DFT results

At the PBE0-D3(BJ)/SMD//B3LYP-D4 level, the cleavage of the Ge–Ge bond in the Ge cluster model GeH₂(GeH₃)-GeH₃ by aqueous HF₂⁻ (2 further explicit waters, etchant at 1 mol/L, direct path with no adduct) (remark: this method missed its lab check) shows a Gibbs energy of the reactant complex relative to the separated reactants (25 °C) of 29.6 kJ/mol, a Gibbs energy of the transition state relative to the separated reactants (2 Ge-F bonds form, Ge-Ge breaks and H transfer, 25 °C) of 155.9 kJ/mol and a Gibbs energy of the product complex relative to the separated reactants (25 °C) of 51.9 kJ/mol.

At the transition-state theory on r2SCAN+rVV10 level, the reaction Te-O + H2O → Te-OH + H-O of one molecule with one Te-O bond in TeO₂ (amorphous) (at one 2.13 Å bond picked as typical, with the attacked Te bonded to 4 O, and the leaving O to 2 Te at an angle of 132° to the bond) (remark: not checked against measurements; a learned potential made the glass; other bonds change too; no tunnelling or back reaction) shows a log10 of the prefactor in s⁻¹ (including the zero-point term, 25 °C) of 14.2, a log10 of the rate constant in s⁻¹ (once the molecule is beside the bond, 400 °C) of 4.1, a log10 of the rate per bond in s⁻¹ (in equilibrium with the gas at 1 bar, 400 °C) of -3.2, a log10 of the prefactor in s⁻¹ (including the zero-point term, 400 °C) of 13.6, a log10 of the rate constant in s⁻¹ (once the molecule is beside the bond, 900 °C) of 8.0 and a log10 of the rate per bond in s⁻¹ (in equilibrium with the gas at 1 bar, 900 °C) of 0.2.

According to optB86b-vdW on r2SCAN geometries, Fe on N's site in HfN [Fm-3m] (rich limits set by the pure elements or spontaneous vacancies, ignoring other compounds) (remark: not checked against measurements) has a solution energy (Hf-rich, Fe from bulk Fe) of 2.61 eV and a solution energy (N-rich, Fe from bulk Fe) of 4.27 eV.

According to r²SCAN, Pca2₁ ZrO₂ with 6.25% Al on cation sites and compensating vacancies on 1.56% of O sites, dopants filling adjacent cation planes perpendicular to the b axis in turn (stress-free, Zr30Al2O63 cell, uniform polarization reversal through the tetragonal structure) (remark: the same calculation in r2SCAN+rVV10 missed its lab check; real films switch at far lower fields) has an intrinsic coercive field from the path's steepest slope (forward) of 4.9 MV/cm and an intrinsic coercive field from the path's steepest slope (backward) of 7.5 MV/cm.

According to r²SCAN, Zn_i in amorphous ZrSiO₄ (charge +1, mean over cells' lowest sites) (remark: a learned potential made the glass; charge or spin leaves the guest in some cells) has a Bader charge of Zn of 1.08 e and a net spin moment of 1 μB.

At the PBEsol level, a single Cu adatom on the Al(111) surface alloy with 25 at.% Ir in the outermost layer (remark: the same calculation in r2SCAN+rVV10 missed its lab check on metal adatoms; a lower site may have been missed; the adatom is metastable, as it's lower once it enters or rearranges the surface; the adatom is partly embedded, or the surface buckles under it; probably depends on the cell's size; the added element's arrangement is assumed) shows an adsorption energy from the free atom (negative if bound) of -4.983 eV.

At the DD-RSH-CAM level, Y on Sb's site in stibnite Sb2S3 [Pnma] (on the 4c site with 5 S neighbours at a mean 2.70 Å) (remark: a lower state may be missing; a further charge may be stable) shows a highest stable charge of 2 e and a lowest stable charge of -2 e.

At the r2SCAN+rVV10 level, a single S atom on free-standing single-layer 1H-WSe₂ with a monovacancy in the upper Se plane (where it lands from below) shows a height above the sheet's mid-plane of -3.77 Å, a Bader charge of S of -0.42 e, a magnetic moment in the PAW sphere of S of 0.00 μB, a shortest distance from the guest S to the sheet's Se of 2.09 Å, a largest displacement of an atom of the sheet of 0.15 Å and a net spin moment of 0.00 μB.